At the PW6B95-D3(BJ)//ωB97X-D3(BJ) level, the product complex of the gas-phase protolysis MnCp2 + HCOOH → Mn(HCOO)Cp + CpH (sextet) (remark: not checked against measurements; a ground state's spin is unsure) shows an enthalpy at 298 K relative to the separated reactants of -67.7 kJ/mol.
At the r²SCAN molecular dynamics level, the recoil ejection of Al from the surface of fluorinated α-Al2O3(0001) (15.3 bridging F nm⁻²) (kick along the outward normal to the Al atom, which has 6 Al-O bonds to the surface and lies 2.89 Å below the highest atom, 1.37 nm² cell at 0 K) (remark: not checked against measurements) shows an outward kinetic energy left to the AlF3 once it has escaped (estimated after a recoil of 16.96 eV) of 0.71 eV, an outward kinetic energy left to the AlF3 once it has escaped (estimated after a recoil of 18.08 eV) of 1.63 eV, an outward kinetic energy left to the AlF3 once it has escaped (estimated after a recoil of 23.34 eV) of 3.35 eV and an outward kinetic energy left to the AlF3 once it has escaped (estimated after a recoil of 25.47 eV) of 3.49 eV.
According to r²SCAN on HSE06 geometries, a Tc atom occupying a Si lattice site in 4H-silicon carbide (4H polytype, charge 0, spin 1/2, on the quasi-cubic site of Si, about C1 symmetry, nucleus: Si with 4 C at 1.87 to 1.89 Å, 3.1 Å from the atom with the most spin) (remark: the isotropic part lacks core polarization) has an isotropic ²⁹Si hyperfine coupling a of -21.3 MHz and an axial ²⁹Si hyperfine coupling b (A∥ = a + 2b) of -2.05 MHz.
According to r2SCAN, Os on Ti's site in TiAl3 (I4/mmm) has a Bader charge of Os of -3.84 e, a magnetic moment of Os of 0 μB, a relaxation volume of -8.2 Å³ and a shortest Os-Al distance of 2.67 Å.